Q: What does DFT-HSE06 give for a nearest-neighbor V<sub>O</sub>–Mg<sub>Hf</sub> pair in o-hafnium oxide (space group Pca2<sub>1</sub>, no. 29) (charge -1, spin 1/2, on the O site with 3 Hf at a mean 2.10 Å, about C1 symmetry, nucleus: O with 4 Hf at 2.10 to 2.32 Å, 2.2 Å from the atom with the most spin) (remark: the electron may be partly the host's own)?
A: The isotropic ¹⁷O hyperfine coupling a is -17.9 MHz, the axial ¹⁷O hyperfine coupling b (A∥ = a + 2b) is -4.70 MHz, the quadrupole coupling eQVzz/h of ¹⁷O is -1.02 MHz, the field-gradient asymmetry η is 0.84, the net spin on the atom (in its Voronoi cell) is 0.076 electrons and the net s spin on the atom (in its PAW sphere) is 0.002 electrons.